Simulation summary

SevenNet-0 (machine-learned potential) predicts that In2GaAlO6 (space group R3) (+0.75% shear strain between [1-100] and [0001]) has a ΔE vs. the undeformed cell of 0.112 meV atom⁻¹ and a shearing stress of 0.430 GPa. PET-OMat-S (machine-learned potential) predicts that Ru2CoNiAl4 (space group R-3m) ([0001] axis strained by +3.6%, remaining dimensions unchanged) has a ΔE vs. the undeformed cell of 15.71 meV atom⁻¹ and a uniaxial stress (tension positive) of 10.41 GPa. MACE-MPA-0 (machine-learned potential) gives ordered In0.75Ga0.25Sb (space group Cm) (under biaxial strain of -0.5% in the (001) plane) a ΔE vs. the undeformed cell of 0.339 meV atom⁻¹ and a mean biaxial stress (tension positive) of -0.319 GPa. PET-OMat-S (machine-learned potential) predicts that an ultrathin sheet of Hf2TiS6 (under an in-plane biaxial strain of +1.5%) has a ΔE vs. the undeformed cell of 4.720 meV atom⁻¹ and a mean in-plane 2D stress (positive = tensile) of 1.320 N/m. PET-OMAD-S (machine-learned potential) gives rock-salt SnSb (space group Fm-3m) (+3% biaxial strain in the (001) plane, other dimensions held) a ΔE vs. the undeformed cell of 20.08 meV atom⁻¹ and a mean biaxial stress (tension positive) of 3.534 GPa. EAM (force field) gives Ni3Cu5 (space group P2/m) (under biaxial strain of -1.5% in the (010) plane) a ΔE vs. the undeformed cell of 4.796 meV atom⁻¹ and a mean biaxial stress (tension positive) of -4.484 GPa. GGA-PBE predicts that ordered Sn0.0625Ge0.5625Si0.375 (space group P3m1) (under biaxial strain of +2.4% in the (0001) plane) has a ΔE vs. the undeformed cell of 13.09 meV atom⁻¹ and a mean biaxial stress (tension positive) of 3.627 GPa. PET-OMat-S (machine-learned potential) predicts that ZrTiCr2Fe2 (space group Amm2) (-2% biaxial strain in the (010) plane) has a ΔE vs. the undeformed cell of 8.163 meV atom⁻¹ and a mean biaxial stress (tension positive) of -5.053 GPa. r²SCAN+D3(BJ) gives HfTi4S3Se7 (space group P3m1) (+2.4% biaxial strain in the (0001) plane, other dimensions held) a ΔE vs. the undeformed cell of 11.10 meV atom⁻¹ and a mean biaxial stress (tension positive) of 3.451 GPa. PBE+D3(BJ) gives InGaPAs (space group Pmm2) (-1% biaxial strain in the (100) plane) a ΔE vs. the undeformed cell of 2.059 meV atom⁻¹ and a mean biaxial stress (tension positive) of -1.369 GPa. MACE-MPA-0 (machine-learned potential) gives ordered Sn0.2Ge0.2Si0.6 (space group R3m) (under biaxial strain of +1% in the (0001) plane) a ΔE vs. the undeformed cell of 1.962 meV atom⁻¹ and a mean biaxial stress (tension positive) of 1.312 GPa. LDA predicts that Ni2OSI2 (space group Pmm2) ([010], [001] shear strain component = +2.4%) (remark: doubtful: it relaxed to a cell whose proportions differ from the given one's by over 8%) has a ΔE vs. the undeformed cell of 0.135 meV atom⁻¹ and a shearing stress of 0.117 GPa. GGA-PBE gives ordered Sn0.25Si0.25Ge0.5 (space group P-4m2) (under biaxial strain of -1% in the (001) plane) a ΔE vs. the undeformed cell of 1.774 meV atom⁻¹ and a mean biaxial stress (tension positive) of -1.077 GPa. rigid-ion Morse (force field) predicts that ordered BaZr0.5Ti0.5O3 (space group P4/mmm) (under biaxial strain of -1% in the (110) plane) has a ΔE vs. the undeformed cell of 2.656 meV atom⁻¹ and a mean biaxial stress (tension positive) of -3.159 GPa. SevenNet-l3i5 (machine-learned potential) predicts that ordered HfGe0.5Si0.5O4 (space group I-4) (under biaxial strain of +0.8% in the (001) plane) has a ΔE vs. the undeformed cell of 1.750 meV atom⁻¹ and a mean biaxial stress (tension positive) of 3.412 GPa. MACE-MPA-0 (machine-learned potential) gives Zr3Nb2O10 (space group C2/m) ([100] axis strained by -2.4%, remaining dimensions unchanged) a ΔE vs. the undeformed cell of 6.687 meV atom⁻¹ and a uniaxial stress (tension positive) of -8.192 GPa. Stillinger-Weber (force field) gives Zn3SeTe2 (space group Cmc21) (under biaxial strain of +1.5% in the (001) plane) a ΔE vs. the undeformed cell of 4.306 meV atom⁻¹ and a mean biaxial stress (tension positive) of 1.710 GPa. MACE-MPA-0 (machine-learned potential) gives FePd2PtNi4 (space group P4mm) (+2.25% strain applied along the [001] axis) a ΔE vs. the undeformed cell of 2.795 meV atom⁻¹ and a uniaxial stress (tension positive) of 3.180 GPa. PET-OMAD-S (machine-learned potential) predicts that ordered Zr0.5Ti0.5O2 (space group Cmmm) ([100], [010] shear strain component = +1.5%) has a ΔE vs. the undeformed cell of 0.308 meV atom⁻¹ and a shearing stress of 0.578 GPa. GGA-PBE predicts that cubic SrTiO3 (under biaxial strain of +2% in the (110) plane) has a ΔE vs. the undeformed cell of 9.823 meV atom⁻¹ and a mean biaxial stress (tension positive) of 6.465 GPa. GGA-PBE gives AlInO3 (space group R-3c) (under biaxial strain of -1% in the (0001) plane) a ΔE vs. the undeformed cell of 3.294 meV atom⁻¹ and a mean biaxial stress (tension positive) of -4.878 GPa. PET-OMat-S (machine-learned potential) predicts that Ga3Al2Sb3Bi2 (space group R3m) (+2% biaxial strain parallel to (0001), zero out-of-plane strain) has a ΔE vs. the undeformed cell of 7.707 meV atom⁻¹ and a mean biaxial stress (tension positive) of 1.858 GPa. rigid-ion Morse (force field) gives SrCaTiSnO6 (space group I-4) (-1% biaxial strain in the (100) plane) a ΔE vs. the undeformed cell of 2.562 meV atom⁻¹ and a mean biaxial stress (tension positive) of -3.384 GPa. MACE-MPA-0 (machine-learned potential) gives Rb2Pd3Te4 (space group Fddd) (+3% uniaxial strain along [100]) a ΔE vs. the undeformed cell of 1.447 meV atom⁻¹ and a uniaxial stress (tension positive) of 0.507 GPa.